DFT-r2SCAN predicts that Ca10Sn6F [I-42m] has a net magnetic moment μ of 0.00 μ_B/atom.
DFT-r2SCAN predicts that YRh2Au [P4/mmm] has a net magnetic moment μ of 0.21 μ_B/atom.
DFT-r2SCAN gives EuRh3B [Pm-3m] a net magnetic moment μ of 1.11 μ_B/atom.
DFT-r2SCAN predicts that Ba6SrMg2 [C2/m] has a net magnetic moment μ of 0.00 μ_B/atom.
DFT-r2SCAN predicts that Ba3InHf2O9 [P-3m1] has a net magnetic moment μ of 0.07 μ_B/atom.
DFT-r2SCAN predicts that PaPuS4 [P4/mmm] has a net magnetic moment μ of 0.83 μ_B/atom.
r2SCAN+U+rVV10 gives CsSrVBr6 [P312] a net magnetic moment μ of 0.22 μ_B/atom.
r2SCAN+U gives Li3Nb2VO6 [C2/m] a net magnetic moment μ of 0.00 μ_B/atom.
DFT-r2SCAN gives Ba2ReO5 [Pnma] a net magnetic moment μ of 0.00 μ_B/atom.
DFT-r2SCAN gives AgCuRuF6 [P42nm] a net magnetic moment μ of 0.00 μ_B/atom.
r2SCAN+rVV10 predicts that Rb2NpO2Cl4 [C2/m] has a net magnetic moment μ of 0.11 μ_B/atom.
r2SCAN+U predicts that CaLaCr2O6 [Pmn21] has a net magnetic moment μ of 0.00 μ_B/atom.